Computed values

Calculations on a-SiO2–SrO–Al2O3 (69.5 mol% SiO2, 25.3 mol% SrO, 5.3 mol% Al2O3) with r2SCAN (remark: a learned potential made the glass) yield a static dielectric constant ε0 of 7.10.

Calculations on amorphous Ta63La27Si10 oxide with r2SCAN (remark: a learned potential made the glass) yield a static dielectric constant ε0 of 17.4.

With r2SCAN, we obtain for amorphous Si58B42 oxynitride with 16% N (remark: a learned potential made the glass) a static dielectric constant ε0 of 4.27.

Calculations on a-ZnO–HfO2–In2O3 (66.7 mol% ZnO, 30.8 mol% HfO2, 2.6 mol% In2O3) with r2SCAN (remark: a learned potential made the glass) yield a static dielectric constant ε0 of 16.0.

Calculations on a-Sb23Se48S29 (at.%) with r2SCAN (remark: a learned potential made the glass) yield a static dielectric constant ε0 of 16.1.

Calculations on amorphous Ge20Sb20Te38S22 with r2SCAN (remark: a learned potential made the glass) yield a static dielectric constant ε0 of 24.5.

Calculations on a-HfO2–Nb2O5–WO3–ZrO2 (35.4 mol% HfO2, 14.3 mol% Nb2O5, 26.3 mol% WO3, 24 mol% ZrO2) with r2SCAN (remark: a learned potential made the glass) yield a static dielectric constant ε0 of 15.9.

Calculations on a-SiO2–CaO–Al2O3 (56.5 mol% SiO2, 30.5 mol% CaO, 13 mol% Al2O3) with r2SCAN (remark: a learned potential made the glass) yield a static dielectric constant ε0 of 7.09.

With r2SCAN, we obtain for a-SnO2–ZnO–In2O3 (56 mol% SnO2, 29.7 mol% ZnO, 14.3 mol% In2O3) (remark: a learned potential made the glass) a static dielectric constant ε0 of 15.0.

With r2SCAN, we obtain for a-Ta2O5–ZnO (62.6 mol% Ta2O5, 37.4 mol% ZnO) (remark: a learned potential made the glass) a static dielectric constant ε0 of 19.5.

Calculations on a-SiO2–B2O3–Al2O3 (81 mol% SiO2, 13.7 mol% B2O3, 5.4 mol% Al2O3) with r2SCAN (remark: a learned potential made the glass) yield a static dielectric constant ε0 of 3.97.

Calculations on a-GeO2–SiO2–B2O3–P2O5 (39.2 mol% GeO2, 34.2 mol% SiO2, 14.6 mol% B2O3, 12 mol% P2O5) with r2SCAN (remark: a learned potential made the glass) yield a static dielectric constant ε0 of 4.97.

Calculations on amorphous Ge30S70 with r2SCAN (remark: a learned potential made the glass) yield a static dielectric constant ε0 of 5.85.

Calculations on a-SiO2–CaO–Y2O3 (69.6 mol% SiO2, 21.7 mol% CaO, 8.7 mol% Y2O3) with r2SCAN (remark: a learned potential made the glass) yield a static dielectric constant ε0 of 8.17.

With r2SCAN, we obtain for amorphous Hf52Nb23Al14La11 oxide (remark: a learned potential made the glass) a static dielectric constant ε0 of 19.3.

With r2SCAN, we obtain for a-In2O3–Ga2O3–SnO2–ZnO (27.6 mol% In2O3, 21.6 mol% Ga2O3, 28.4 mol% SnO2, 22.4 mol% ZnO) (remark: a learned potential made the glass) a static dielectric constant ε0 of 14.3.

Calculations on a-Ge13Sb35Se16S36 (at.%) with r2SCAN (remark: a learned potential made the glass) yield a static dielectric constant ε0 of 17.4.

Calculations on amorphous Si54B35Li11 oxide with r2SCAN (remark: a learned potential made the glass) yield a static dielectric constant ε0 of 4.33.

With r2SCAN, we obtain for a-Al2O3–MgO–GeO2–SiO2 (43.9 mol% Al2O3, 24.5 mol% MgO, 20.1 mol% GeO2, 11.5 mol% SiO2) (remark: a learned potential made the glass) a static dielectric constant ε0 of 8.49.

With r2SCAN, we obtain for a-In2O3–ZnO–Ga2O3–SnO2 (25 mol% In2O3, 38.9 mol% ZnO, 13.9 mol% Ga2O3, 22.2 mol% SnO2) (remark: a learned potential made the glass) a static dielectric constant ε0 of 14.3.

Calculations on amorphous In63Si26Al11 oxide with r2SCAN (remark: a learned potential made the glass) yield a static dielectric constant ε0 of 11.7.

Calculations on a-B70N30 (ρ = 3.190 g/cm³) with r2SCAN (remark: a learned potential made the glass) yield a static dielectric constant ε0 of 11.8.

Calculations on amorphous Ge31Si9Te43S17 with r2SCAN (remark: a learned potential made the glass) yield a static dielectric constant ε0 of 16.9.

Calculations on a-ZnO–HfO2–Ga2O3 (66.7 mol% ZnO, 30.8 mol% HfO2, 2.6 mol% Ga2O3) with r2SCAN (remark: a learned potential made the glass) yield a static dielectric constant ε0 of 16.8.

Calculations on a-In2O3–ZnO (46 mol% In2O3, 54 mol% ZnO) with r2SCAN (remark: a learned potential made the glass) yield a static dielectric constant ε0 of 14.7.

With r2SCAN, we obtain for amorphous Ti74Si26 oxide (remark: a learned potential made the glass) a static dielectric constant ε0 of 16.0.

Calculations on a-SiO2–SrO–B2O3 (43.2 mol% SiO2, 43.2 mol% SrO, 13.6 mol% B2O3) with r2SCAN (remark: a learned potential made the glass) yield a static dielectric constant ε0 of 7.55.

Calculations on a-In2O3–SnO2–SiO2 (58.7 mol% In2O3, 23.8 mol% SnO2, 17.5 mol% SiO2) with r2SCAN (remark: a learned potential made the glass) yield a static dielectric constant ε0 of 15.0.

Calculations on a-Si0.64Al0.36O0.64N0.79 with r2SCAN (remark: a learned potential made the glass) yield a static dielectric constant ε0 of 8.31.

With r2SCAN, we obtain for a-Si0.65B0.35O0.64N0.79 (remark: a learned potential made the glass) a static dielectric constant ε0 of 5.71.

With r2SCAN, we obtain for a-HfO2–SiO2–Al2O3 (71.9 mol% HfO2, 24 mol% SiO2, 4.2 mol% Al2O3) (remark: a learned potential made the glass) a static dielectric constant ε0 of 13.5.

With r2SCAN, we obtain for a-In2O3–SnO2 (34.2 mol% In2O3, 65.8 mol% SnO2) (remark: a learned potential made the glass) a static dielectric constant ε0 of 16.1.